Simulation summary

Q: What does hybrid DFT (HSE06) give for Ti13Mo13Si2C24 in P1 (pair arrangement: intermediate) (remark: doubtful: it includes the strain energy of another functional's geometry)?
A: The E_int of the pair (< 0 for attraction) is -0.525 eV.

Q: What does r²SCAN+D3(BJ) give for Rb13Ba2Au5Br10 in P1 (close pair) (remark: doubtful: it includes the strain energy of another functional's geometry)?
A: The E_int of the pair (< 0 for attraction) is 0.527 eV.